Formula & System & Functional & Remark & ΔE vs. polar Pca21 film [meV per formula unit] \\
\hline
monoclinic polymorph of HfO$_{2}$ (space group P21/c) & ε$_{xx}$ = ε$_{yy}$ = +3% referred to the polar phase's (011) plane, this phase's own lowest-energy orientation & HSE06 on r²SCAN+rVV10 geometries & not checked against measurements & 4.9 \\
cerium-doped tetragonal-phase HfO$_{2}$ (P42/nmc), doping level 6.25% of cation sites & coherent with the (111) plane of the polar phase at -3% biaxial strain, in its own most stable orientation, one SQS supercell (Hf$_{30}$Ce$_{2}$O$_{64}$) & r²SCAN+rVV10 & this method missed its lab check; the tetragonal cell is distorted, and is tetragonal only on average & -27.5 \\
m-phase HfO$_{2}$ (P21/c) with a silicon content of 6.25% of all cations & coherent with the (111) plane of the polar phase at +1% biaxial strain, in its own most stable orientation, one SQS supercell (Hf$_{30}$Si$_{2}$O$_{64}$) & r²SCAN+rVV10 & not checked against measurements; the monoclinic phase is strongly distorted & 11.1 \\
Ba-doped antipolar orthorhombic Pbca HfO$_{2}$ with 3.12% Ba on the cation sites and 1.56% charge-compensating O vacancies on the O sites & coherent with the (111) plane of the polar phase at -1% biaxial strain, in its own most stable orientation, one SQS supercell (Hf$_{31}$BaO$_{63}$) & HSE06 on r²SCAN+rVV10 geometries & not checked against measurements & -22.6 \\